Crystal, Case, Theory, Remark, Result
rutile TiO2 supercell (8 formula units) with 1 Ba and 2 Ta substituting for Ti atoms, "lowest arrangement found, stress-free, space group Cm, the ideal rutile cell's axes a ≤ b, single domain at 0 K and fixed strain", DFT-LDA, the same calculation in r2SCAN+rVV10 missed its lab check; the rutile cell is probably only metastable; the rutile cell is partly reconstructed; undoped rutile TiO2 comes out much too soft, "large-signal permittivity along c over ±1 MV/cm 28.5; P_ind (1 MV/cm, c axis, stiffer polarity) 2.40 μC/cm²; energy storage density at 1 MV/cm in the stiffer direction along the c axis 1.18 J/cm³; field-induced polarisation along c at 1 MV/cm, softer sense 2.47 μC/cm²; U_stored (E = 1 MV/cm, E ∥ c, softer polarity) 1.24 J/cm³"
gas-phase dissociation BHMeCl → BHCl + CH3, -, B2GP-PLYP-D3(BJ)//ωB97X-D3(BJ), not checked against measurements, energy required to break the bond at T = 0 K 4.42 eV
α-cristobalite SiO2(101) with a single-silanol density of 4.9 nm⁻², "cell's unreacted O-H bonds (5, held in place) around the step Hf-O-H* + SiH3(NiPr2) → Hf-O-SiH3* + HNiPr2 (earlier: HfCl4 binds at O-H and loses Cl as HCl, then H2O replaces the grafted group's Cl with OH, releasing HCl (three times)), 1.6 nm² cell", PBEsol Born charges, "not checked against measurements; rough, from few k-points", total stretching-mode intensity IIR before the reaction step (surface-normal field) 258 km/mol
interstitial H in a-InGaZnO4 at a reduced density of 5.24 g/cm³, mean over 5 sites with 1 Ga + 1 Zn around the hydroxyl's O, HSE06 hybrid DFT, a learned potential made the glass; not checked against measurements, "lowest single-hop oxygen-to-oxygen proton migration barrier, charge +1 0.52 eV"